- Ag2GeO3(011) [P2_12_12_1] with a Nb(110) [Im-3m] overlayer: r²SCAN+rVV10 with HSE06 band edges (remark: this method failed a lab check: a barrier's change between two metals on one substrate) electron barrier 0.0199 eV, hole barrier 1.22 eV
- BaTe(100) [Fm-3m] with a TiAl(101) [P4/mmm] overlayer: r²SCAN+rVV10 with HSE06 band edges (remark: this method failed a lab check: a barrier's change between two metals on one substrate) electron barrier 0.429 eV, hole barrier 1.61 eV